Calculated properties

* diamond cubic Si (Fd-3m), interstitial N next to interstitial O, charge -1, Cs symmetry, local vibrational mode: the 3rd highest of 5, mainly a stretch of Si-N: HSE06 at r2SCAN's lattice harmonic frequency calculated in the 64-atom host supercell with one k-point 798 cm^-1
* amorphous Si₂N₂O slab bearing 1.7 NH₂, 3.4 OH and 3.4 NH per square nanometer of surface, band of the bend of OH bonded to Si (mixed with the antisymmetric Si-N stretch of NH bonded to two Si; the 2nd highest in wavenumber of 3 such; one mode per cell), simulation cell of 1.2 nm²: r2SCAN+rVV10 (remark: such values missed their lab check in r2SCAN+rVV10; one small patch, and a learned potential made the glass) harm. freq. 918 cm^-1
* h-boron nitride (P6₃/mmc, #194), nearest-neighbor Hᵢ–Va_B pair, at the measured lattice, charge -1, C2v symmetry, local vibrational mode: the only one, mainly a stretch of N-H: PBEsol harm. freq. 3080 cm^-1
* monoclinic HfO2 (P21/c), Nb on Hf's site next to interstitial H, charge +1, C1 symmetry, local vibrational mode: the highest of 2, mainly a stretch of O-H: HSE06 at r2SCAN's lattice harm. freq. 3526 cm^-1
* AlN(0001), with NH2 on three in four of the top Al atoms and NH3 on the rest, band of the rock of NH2 bonded to Al (the 3rd highest in wavenumber of 3 such; 2 modes per cell), 1.0 nm² cell: r2SCAN+rVV10 (remark: the slab has an unscreened polarization field) intensity-weighted band centre (harmonic) 719 cm^-1
* monoclinic HZO (Pc, #7), nearest-neighbor Hᵢ–C_O pair, polar orthorhombic phase, Hf and Zr in alternate (001) planes, charge +3, at a 3-fold site of O, C1 symmetry, local vibrational mode: the 2nd highest of 5, a bend or wag of H across its bond to C: RPBE at r2SCAN's lattice (remark: the structure may be metastable in r2SCAN) harm. freq. 1321 cm^-1
* bare (0001) surface of β-Si₃N₄, band of the scissor of CH2 bonded to C and N (mixed with the umbrella of CH3 bonded to N; the lower in wavenumber of 2 such; one mode per cell) at the reacting site after the step Hf(NEtMe)4 → Hf(NEtMe)3* + NEtMe*, simulation cell of 1.5 nm²: rev-vdW-DF2 (remark: such values missed their lab check in r2SCAN+rVV10; the product may have lower forms) harm. freq. 1394 cm^-1
* α-quartz silica, nearest-neighbor Liᵢ–C_Si pair, charge +1, C2 symmetry, local vibrational mode: the highest of 3, in a phonon gap: PBEsol at r2SCAN's lattice (remark: its lab check passed, but had no case like this) harm. freq. 974 cm^-1
* hydrogen-terminated germanium (100)-(2×1) with one hydrogen atom at each end of every dimer, band of the Ge-H stretch of GeH bonded to three Ge (one mode per cell) at the reacting site after the step Ge-H* + HfCl4 → Ge-HfCl3* + HCl, simulation cell of 1.3 nm²: r2SCAN+rVV10 (remark: the product may have lower forms) harm. freq. 2040 cm^-1, fundamental frequency in the Morse oscillator model 1959 cm^-1, harmonic wavenumber ν̃ of the deuterated analogue (D instead of H) 1453 cm^-1
* gaseous AsO2H⁻, doublet, anion of: hydridodioxoarsenic: ωB97X-D3(BJ) harmonic vibrational wavenumber (mode 1 of 6, in increasing order) 312 cm^-1, harmonic vibrational wavenumber (mode 2 of 6, in increasing order) 632 cm^-1, harmonic vibrational wavenumber (mode 3 of 6, in increasing order) 794 cm^-1, harmonic vibrational wavenumber (mode 4 of 6, in increasing order) 866 cm^-1, harmonic vibrational wavenumber (mode 5 of 6, in increasing order) 904 cm^-1, harmonic vibrational wavenumber (mode 6 of 6, in increasing order) 1891 cm^-1
* gaseous NiCl2⁺, doublet, cation of: nickel dichloride: ωB97X-D3(BJ) (remark: a ground state's spin is unsure) harmonic vibrational wavenumber (mode 1 of 3, in increasing order) 177 cm^-1, harmonic vibrational wavenumber (mode 2 of 3, in increasing order) 355 cm^-1, harmonic vibrational wavenumber (mode 3 of 3, in increasing order) 420 cm^-1
* 2H-WSe2 (P63/mmc), interstitial H next to interstitial H, 2H polytype, at the measured lattice, charge 0, Ci but nearly C2h symmetry, local vibrational mode: the 3rd highest of 5, mainly a rattling of the whole H2 molecule: RPBE harm. freq. 629 cm^-1